{"compound": "wurtzite AlN", "system": "Li-on-Al substitution paired with a B-on-Al substitution, charge -2", "method": "DFT-r2SCAN", "remark": "such values missed their lab check, which had only other elements", "Al 2p binding energy shift from the defect-free crystal in the initial-state approximation, for one atom 2.5 Å from the defect centre (lower value of 2 site types at this distance) [eV]": -1.12, "initial-state ΔEB(Al 2p) w.r.t. perfect crystal (one atom at r = 2.5 Å from defect center, higher-valued of 2 site types at this r) [eV]": -1.00, "Al 2p binding energy shift from the defect-free crystal in the initial-state approximation, for one atom 2.6 Å from the defect centre (lower value of 2 site types at this distance) [eV]": -1.14, "initial-state ΔEB(Al 2p) w.r.t. perfect crystal (one atom at r = 2.6 Å from defect center, higher-valued of 2 site types at this r) [eV]": -0.98, "initial-state Al 2p core-level binding-energy shift relative to the perfect crystal, averaged over 2 atoms 3.4 Å from the defect center [eV]": -1.16, "initial-state Al 2p core-level binding-energy shift relative to the perfect crystal, averaged over 3 atoms 4.0 Å from the defect center [eV]": -0.65}